{"formula": "orthorhombic niobium tin gold carbide (Nb8Sn3AuC4)", "sg": "Imm2", "xc": "r2SCAN meta-GGA", "remark": "doubtful", "Nb2AuC–Nb2SnC mixing energy (P63/mmc endmembers as reference) [meV per atom]": -8.862}
{"formula": "orthorhombic lithium thallium chloride (Li2TlCl3)", "sg": "Immm", "case": "(0 1 0) slab, slab thickness = 7.7 Å", "xc": "HSE06 hybrid DFT", "surface energy [J m⁻²]": 0.12}
{"formula": "monoclinic nickel molybdenum aluminum boride (NiMoAlB2)", "sg": "C2/m", "xc": "vdW-DF", "computed bandgap [eV]": 0.00}
{"formula": "rhombohedral In4P3As", "sg": "R3m", "case": "(11-20) slab, slab thickness = 8.4 Å", "xc": "HSE06 hybrid DFT", "computed bandgap [eV]": 1.82}